First-principles data

We ran r2SCAN+rVV10 on Zn substituting for Cu in TlCuS [P4/nmm] (1 in 8) and found that its substitutional energy is -0.13 eV. When Ir_Pb in PbSe2 [I4/mcm] (1 of 8 replaced) is calculated with HSE06 (remark: doubtful: it includes the strain energy of another functional's geometry), the substitutional energy is 2.22 eV. When MnFe2Co8Ni(010) surface [Cmm2] (5.2 Å thick film) is calculated with HSE06, the magnetization M is 2.21 μ_B/atom. We ran WC on Ag_Sc^0 (8-fold site) in Sc4Ag2CuAl [R-3m] (32-atom simulation cell, with respect to the elemental phases) (remark: doubtful: it includes the strain energy of another functional's geometry) and found that its ΔEf is 0.84 eV. We ran BLYP on TaRh2Zn(100) surface [I4/mmm] (4.1 Å thick film) (remark: doubtful: it includes the strain energy of another functional's geometry) and found that its E_surf is 1.38 J/m². We ran SevenNet-0+D3(BJ) (machine-learned potential) on Cd6Zn2S2AsSe5 [P3m1] (far pair) and found that its E_int of the pair (< 0 for attraction) is 0.152 eV. We ran r2SCAN on a neutral Ta vacancy in TiTa2Ru6Al3 [P-3m1] (36-atom cell, from the pure elements) and found that its ΔEf is 5.66 eV. We ran vdW-DF on MoIr8(100) surface [I4/mmm] (16.3 Å thick film) and found that its electronic density of states near the Fermi level (within about 0.2 eV) is 0.962 states/eV per atom. When V_Ca^0 (site 2 of 2) in LiCa2AgCl6 [R3] (30-atom simulation cell, with respect to the elemental phases) is calculated with PBEsol, the ΔEf is 7.84 eV. We ran optB88-vdW on the (10-10) surface of PtPd2Au [R-3m] (8.0 Å film) and found that its vacuum work function is 5.53 eV. When Cd_Au in Zr2PdAu [P4/mmm] (1 of 8 replaced) is calculated with PET-OMAD-S (machine-learned potential), the substitutional energy is 0.94 eV. We ran r2SCAN on the (11-20) surface of ZnHfN2 [P3m1] (9.7 Å film) and found that its E_vac − E_CBM is 1.97 eV. We ran r2SCAN on CaMgGa2(110) surface [Fm-3m] (4.9 Å thick film) and found that its E_surf is 0.59 J/m². When delta-PtBi2(001) surface (10.4 Å thick film) is calculated with r2SCAN, the vacuum work function is 4.47 eV. When 1T-ZrTe2 [P-3m1] is calculated with r2SCAN+D3(BJ), the electronic density of states near the Fermi level (within about 0.4 eV) is 0.248 states/eV per atom. When the (10-11) surface of Ag2CuAl2 [R-3m] (4.9 Å film) is calculated with r2SCAN, the average distance from each atom to its closest neighbor is 2.506 Å, the slab thickness between the outermost nuclei is 3.898 Å and the minimum nearest-neighbour distance is 2.458 Å. When Pt2Co5Cu [Cmmm] is calculated with r2SCAN, the V/N is 12.2 Å^3/atom. When B_i^0 in LaCuPdSb2 [P4/nmm] (40-atom simulation cell) is calculated with vdW-DF3-opt2, the electronic density of states near the Fermi level (within about 0.4 eV) is 0.354 states/eV per atom. We ran r2SCAN on a (110)-cut slab of Fe4IrAl5 (film thickness ~8 Å) (remark: doubtful) and found that its vacuum work function is 4.43 eV. We ran r2SCAN+D3(BJ) on As_Se in CdHg2S2Se [Cmc21] (1 of 6 replaced) and found that its substitutional energy is 1.88 eV. When In3AlAs2Sb2(11-20) surface [P3m1] (8.8 Å thick film) is calculated with HISS+SOC, the E_vac − E_CBM is 3.58 eV. We ran r2SCAN+SOC on BaSrCaLaTe4 [P2/m] and found that its enthalpy of formation is -1.93 eV per atom. We ran PBEsol+DMFT on MgRh2BiO6 [R3] and found that its largest paramagnetic-state d-shell local moment at long times is 0.083 μB and its largest instantaneous d-shell moment m_inst is 1.167 μB. We ran HSE06 on the (100) surface of Hf2PtAu [P21/m] (10.2 Å film) and found that its computed bandgap energy is 0.00 eV.